First-principles data

Task: estimate the r2SCAN+D3(BJ) result for LaBiAl2O6 (P42/mcm) (-2% biaxial strain in the (001) plane).
Answer: computed minimum direct energy gap 3.446 eV